Computed values

With GGA-PBEsol, we obtain for N4Nb3Ta in Imm2, orthorhombic (ε_biax = +2.4% in the (001) plane) an electronic density of states near the Fermi level (within about 0.2 eV) of 0.193 states/eV per atom, a ΔE vs. the undeformed cell of 24.76 meV atom⁻¹ and an average of the two in-plane principal stresses (tension taken as positive) of 15.31 GPa.